DyFe2B2 in I4/mmm was studied in r²SCAN, where its average Bader volume per Dy atom equals 14.4 Å^3, its average Bader volume per Fe atom equals 10.8 Å^3 and its average Bader volume per B atom equals 11.5 Å^3.

Within r²SCAN+rVV10, FrMgSb in P4/nmm is found to have an average Bader volume per Fr atom of 44.8 Å^3, an average Bader volume per Mg atom of 8.0 Å^3 and an average Bader volume per Sb atom of 57.5 Å^3.

Al₂ScZr₃ in Pnma was studied in r²SCAN, where its average Bader volume per Sc atom equals 14.0 Å^3, its average Bader volume per Zr atom equals 20.9 Å^3 and its average Bader volume per Al atom equals 24.3 Å^3.

Within r²SCAN+rVV10, HgSc₂Se₄ in Fd3̄m is found to have an average Bader volume per Hg atom of 26.5 Å^3, an average Bader volume per Sc atom of 10.8 Å^3 and an average Bader volume per Se atom of 32.5 Å^3.

InSr₃Zn₂ in Cmmm was studied in r²SCAN, where its average Bader volume per Sr atom equals 22.1 Å^3, its average Bader volume per Zn atom equals 37.4 Å^3 and its average Bader volume per In atom equals 43.9 Å^3.

AsGePt in P2₁/c was studied in r²SCAN, where its average Bader volume per Pt atom equals 20.0 Å^3, its average Bader volume per Ge atom equals 15.7 Å^3 and its average Bader volume per As atom equals 19.0 Å^3.

Within r²SCAN+rVV10, C₅H₈ClN₅O₆ in P1̄ is found to have an average Bader volume per C atom of 6.2 Å^3, an average Bader volume per H atom of 2.8 Å^3, an average Bader volume per O atom of 15.9 Å^3, an average Bader volume per N atom of 14.1 Å^3 and an average Bader volume per Cl atom of 5.3 Å^3.

Within r²SCAN, Ga₆VY₂ in P3̄m1 is found to have an average Bader volume per Y atom of 16.1 Å^3, an average Bader volume per V atom of 14.0 Å^3 and an average Bader volume per Ga atom of 20.2 Å^3.

Within r²SCAN+rVV10, Tl6WCl12 in R-3 is found to have an average Bader volume per Tl atom of 31.3 Å^3, an average Bader volume per W atom of 11.3 Å^3 and an average Bader volume per Cl atom of 30.3 Å^3.

Within r²SCAN, Ag₄Sn₄Sr₃ in Immm is found to have an average Bader volume per Sr atom of 20.9 Å^3, an average Bader volume per Ag atom of 27.9 Å^3 and an average Bader volume per Sn atom of 31.9 Å^3.

Ca2Rh4InAs3 in P-4m2 was studied in r²SCAN, where its average Bader volume per Ca atom equals 13.4 Å^3, its average Bader volume per Rh atom equals 20.3 Å^3, its average Bader volume per In atom equals 17.7 Å^3 and its average Bader volume per As atom equals 19.4 Å^3.

Within r²SCAN, Mo₆Ta₂V in C2/m is found to have an average Bader volume per Ta atom of 15.6 Å^3, an average Bader volume per V atom of 11.2 Å^3 and an average Bader volume per Mo atom of 16.7 Å^3.

Sc5Ni4Ag in P4/mmm was studied in r²SCAN, where its average Bader volume per Sc atom equals 11.1 Å^3, its average Bader volume per Ni atom equals 20.8 Å^3 and its average Bader volume per Ag atom equals 25.4 Å^3.

Ga₃IrSc₄ in Pmm2 was studied in r²SCAN, where its average Bader volume per Sc atom equals 12.0 Å^3, its average Bader volume per Ir atom equals 28.9 Å^3 and its average Bader volume per Ga atom equals 25.1 Å^3.

BaS₆Sn₃ in P2₁/m was studied in r²SCAN+rVV10, where its average Bader volume per Ba atom equals 25.1 Å^3, its average Bader volume per Sn atom equals 17.5 Å^3 and its average Bader volume per S atom equals 27.8 Å^3.

AgCu₂Zn₃ in P4/mmm was studied in r²SCAN, where its average Bader volume per Cu atom equals 12.8 Å^3, its average Bader volume per Ag atom equals 17.4 Å^3 and its average Bader volume per Zn atom equals 12.6 Å^3.

Ga₅RhSc in P4/mmm was studied in r²SCAN, where its average Bader volume per Sc atom equals 11.2 Å^3, its average Bader volume per Rh atom equals 19.3 Å^3 and its average Bader volume per Ga atom equals 17.4 Å^3.

Ag₂F₆LiSc in P2₁/c was studied in r²SCAN, where its average Bader volume per Li atom equals 3.0 Å^3, its average Bader volume per Ag atom equals 18.0 Å^3, its average Bader volume per Sc atom equals 7.9 Å^3 and its average Bader volume per F atom equals 12.8 Å^3.

Within r²SCAN+rVV10, Bi₅InSr₈ in I4̄ is found to have an average Bader volume per Sr atom of 22.4 Å^3, an average Bader volume per In atom of 54.1 Å^3 and an average Bader volume per Bi atom of 57.5 Å^3.

AuIn₂Y₃ in P4/mmm was studied in r²SCAN, where its average Bader volume per Y atom equals 17.5 Å^3, its average Bader volume per Au atom equals 31.1 Å^3 and its average Bader volume per In atom equals 34.5 Å^3.

Within r²SCAN, GaHf₄Pd in P4/mcc is found to have an average Bader volume per Hf atom of 18.7 Å^3, an average Bader volume per Pd atom of 21.6 Å^3 and an average Bader volume per Ga atom of 21.1 Å^3.

Within r²SCAN+rVV10, C6H6IN in P32 is found to have an average Bader volume per C atom of 10.9 Å^3, an average Bader volume per H atom of 5.8 Å^3, an average Bader volume per N atom of 15.4 Å^3 and an average Bader volume per I atom of 43.7 Å^3.

Within r²SCAN, AgBi₂Mg₅Rh₂ in P4/mbm is found to have an average Bader volume per Mg atom of 7.0 Å^3, an average Bader volume per Rh atom of 31.9 Å^3, an average Bader volume per Ag atom of 36.3 Å^3 and an average Bader volume per Bi atom of 34.5 Å^3.

Within r²SCAN+rVV10, CsRbNiH6 in P3m1 is found to have an average Bader volume per Cs atom of 36.9 Å^3, an average Bader volume per Rb atom of 28.2 Å^3, an average Bader volume per Ni atom of 11.9 Å^3 and an average Bader volume per H atom of 10.4 Å^3.

HgTm in Pm3̄m was studied in r²SCAN, where its average Bader volume per Tm atom equals 16.9 Å^3 and its average Bader volume per Hg atom equals 31.2 Å^3.

GaMg₃Pd₂ in Fd3̄m was studied in r²SCAN, where its average Bader volume per Mg atom equals 7.5 Å^3, its average Bader volume per Pd atom equals 32.7 Å^3 and its average Bader volume per Ga atom equals 15.9 Å^3.

Within r²SCAN, Ga₂IrLa₅ in Pbam is found to have an average Bader volume per La atom of 26.6 Å^3, an average Bader volume per Ir atom of 35.2 Å^3 and an average Bader volume per Ga atom of 35.1 Å^3.

Within r²SCAN+U, CCsO₅Pu in P6₃/mmc is found to have an average Bader volume per Cs atom of 35.2 Å^3, an average Bader volume per Pu atom of 15.5 Å^3, an average Bader volume per C atom of 3.5 Å^3 and an average Bader volume per O atom of 16.1 Å^3.

Cs3Pb2CuF9 in C2/m was studied in r²SCAN+U, where its average Bader volume per Cs atom equals 34.1 Å^3, its average Bader volume per Pb atom equals 20.6 Å^3, its average Bader volume per Cu atom equals 9.4 Å^3 and its average Bader volume per F atom equals 15.7 Å^3.

Fe5Ga3Si2 in Cmcm was studied in r²SCAN, where its average Bader volume per Fe atom equals 11.5 Å^3, its average Bader volume per Ga atom equals 14.9 Å^3 and its average Bader volume per Si atom equals 14.7 Å^3.

Within r²SCAN, Ge₂Sn₂Zr₅ in Cmce is found to have an average Bader volume per Zr atom of 16.5 Å^3, an average Bader volume per Sn atom of 31.8 Å^3 and an average Bader volume per Ge atom of 23.5 Å^3.

Cs₂SeTeTl in P2₁/m was studied in r²SCAN+rVV10, where its average Bader volume per Cs atom equals 39.8 Å^3, its average Bader volume per Tl atom equals 30.4 Å^3, its average Bader volume per Te atom equals 51.6 Å^3 and its average Bader volume per Se atom equals 45.1 Å^3.